interfacial S at coincident Mo(001)/TiN(001), area per solute 0.79 nm², supercell with 8:9 surface cells, rotation angle 45°, in-plane strains in TiN of -0.7% and -0.7% / r²SCAN (remark: not checked against measurements; an idealized interface, with no sites tried inside the TiN) / solute segregation energy to the free Mo fracture surface relative to a substitutional site in bulk Mo (negative if bound): -5.58 eV
Mo (bcc) grain boundary (Σ3, twist, (110) plane) with Cu solute, areal solute density 1/0.84 nm⁻² / r²SCAN (remark: not checked against measurements) / E(solute at its most stable site on either fracture surface) − E(solute on a substitutional site in bulk Mo): -0.86 eV